compound & theory & remark & binding energy of the free neutral atom to the sheet (positive if bound) [eV] \\
\hline
K adsorbed on free-standing single-layer 2H-WSe2 & r²SCAN+rVV10 & depends on the cell's size; not checked against measurements & 1.34 \\
an adatom of Sc on free-standing monolayer 2H-WS2 & hybrid DFT (HSE06) & not checked against measurements & 1.02 \\
interstitial N inside the layer in free-standing monolayer 2H-MoTe2 & r²SCAN+rVV10 & the same atoms are lower as another defect; not checked against measurements & 2.80 \\